Simulation summary

* YbTi8O6 (P2/m), (11-3) surface: r2SCAN surface energy 1.32 J/m²
* Fe3Co4Si (Im-3m), (211) surface: r2SCAN surface energy 2.83 J/m²
* HgRhSiO₅H (Pnma, No. 62), (100) surface: PBEsol surface energy 0.70 J/m²
* Cs₅InC₃N₆ (P1, No. 1), (101̄) surface: r2SCAN surface energy 0.20 J/m²
* Ti₃AgS₆ (P3̄1m, No. 162), (112̄2) surface: r2SCAN surface energy 0.46 J/m²
* double perovskite TaScBa₂O₆, (110) surface: r2SCAN surface energy 1.48 J/m²
* Pt17Ge9 (Cm), (111) surface: r2SCAN (remark: perhaps lowered by a distortion) surface energy 1.22 J/m²
* Sc₂KAsS₂ (P6₃/mmc, No. 194), (0001) surface: r2SCAN+rVV10 surface energy 0.75 J/m²